FeTiO3 (space group R3c) | r2SCAN | calculated density: 4.89 g/cc | energy relative to the most stable decomposition products: 44 meV/atom | cohesion energy: 6.10 eV atom⁻¹; vs experiment: density 4.9 g/cm³ (wangdaodeite (LiNbO3 type))
UAsTe (space group P4/nmm) | r²SCAN+rVV10 | calculated density: 9.46 g/cc | energy relative to the most stable decomposition products: 9 meV/atom | cohesion energy: 4.84 eV atom⁻¹ | density of states at the Fermi level: 0.77 per eV per atom; vs experiment: UAsTe (UGeTe type, I4/mmm): density 9.836 g/cm³ (X-ray diffraction)